Simulation summary

RuCrSb2 (Pmc21, orthorhombic) by v2-sregTM => N(E) within ~0.2 eV of EF 0.416 states/eV per atom, electron spin polarization in an energy window around EF -33.82 %, largest on-site spin moment 2.842 Bohr magnetons